* CrFe3O6 (R3), -1% biaxial strain in the (0001) plane: DFT (PBE) maximum site-projected spin moment 3.435 Bohr magnetons, energy difference ΔE with respect to the unstrained lattice 2.173 meV atom⁻¹, mean biaxial stress (tension positive) -3.420 GPa
* W3MoCrN5 (P3m1), +0.5% uniaxial strain along [0001]: DFT (PBEsol) (remark: doubtful) maximum site-projected spin moment 0.516 Bohr magnetons
* Cs2MnS2 (Ibam): DFT (LDA) maximum site-projected spin moment 4.423 Bohr magnetons
* V2RuFe3P12 (P2/m): DFT (PBE) maximum site-projected spin moment 0.710 Bohr magnetons
* Ag2CoSnO4 (C2/m), spins alternating (010) planes: DFT (PBE) maximum site-projected spin moment 2.501 Bohr magnetons, energy difference ΔE relative to the calculation started from ferromagnetic (FM) order -2.38 meV per Co atom
* Ni4MnCu3 (I4/mmm), +1.5% biaxial strain in the (001) plane, other dimensions held: DFT (PBE) maximum site-projected spin moment 3.405 Bohr magnetons, energy difference ΔE with respect to the unstrained lattice 4.974 meV atom⁻¹, mean biaxial stress (tension positive) 4.653 GPa
* Cu2CoSnSe4 (C2), +2% biaxial strain in the (001) plane: DFT (PBEsol) maximum site-projected spin moment 2.042 Bohr magnetons
* NbCoAl (Amm2): DFT (PBE) maximum site-projected spin moment 0.010 Bohr magnetons
* V4FeAl (P4/mcc): DFT (PBE) maximum site-projected spin moment 0.000 Bohr magnetons
* Li4Mg8Gd (C2/m): PBE+U maximum site-projected spin moment 7.080 Bohr magnetons
* MnBr2 (P-3m1), on the lattice of CoBr2: DFT (PBE) maximum site-projected spin moment 4.437 Bohr magnetons; vs lab value: unstrained MnBr2 (CdI2 type, P-3m1): ordered moment 5 μB (for Mn)
* LaFe3B4O12 (R32), +1.5% biaxial strain in the (0001) plane, other dimensions held: rSCAN (remark: not the ground state) maximum site-projected spin moment 4.186 Bohr magnetons
* NiO, 2D slab: hybrid DFT (HSE06) (remark: doubtful: the k-mesh, or the interpolation on it, may be too coarse) maximum site-projected spin moment 0.930 Bohr magnetons
* Hf2MoVO8 (Cmm2): DFT (PBEsol) maximum site-projected spin moment 1.489 Bohr magnetons
* Ni7Cu6Ge2 (Fd-3m): DFT (PBE) maximum site-projected spin moment 0.000 Bohr magnetons
* CuHgMnO4 (Cmcm): PBE+U maximum site-projected spin moment 3.570 Bohr magnetons
* HgMn2O4 (C2/c): DFT (PBE) maximum site-projected spin moment 3.539 Bohr magnetons
* Li6V2O7 (C2/m): DFT (r2SCAN) maximum site-projected spin moment 0.940 Bohr magnetons
* Cu2CdSnO4 (P4mm): rVV10 (remark: doubtful) maximum site-projected spin moment 0.153 Bohr magnetons
* NaCrSe2 (R-3m): DFT (LDA) maximum site-projected spin moment 2.888 Bohr magnetons; vs lab value: ordered moment 2.36 μB (for Cr, powder neutron diffraction)
* RuCoSn2 (P21), -0.5% biaxial strain in the (010) plane: DFT (PBE) maximum site-projected spin moment 0.944 Bohr magnetons, energy difference ΔE with respect to the unstrained lattice 0.645 meV atom⁻¹, mean biaxial stress (tension positive) -1.133 GPa
* BaPbRu2O6 (P4/nbm): hybrid DFT (HSE06) maximum site-projected spin moment 1.361 Bohr magnetons
* Mg4Co3Ni5 (P63/mmc): DFT (PBE) maximum site-projected spin moment 1.430 Bohr magnetons
* α-Cr2O3, -0.5% biaxial strain in the (0001) plane: PBEsol+U maximum site-projected spin moment 2.923 Bohr magnetons; vs lab value: unstrained Cr2O3 (R-3c): ordered moment 2.8 μB (for Cr, 4.2 K)